DFT results

crystal & theory & calculated band-gap energy [eV] \\
\hline
anti-rutile dititanium nitride & DFT-LDA & 0.00 \\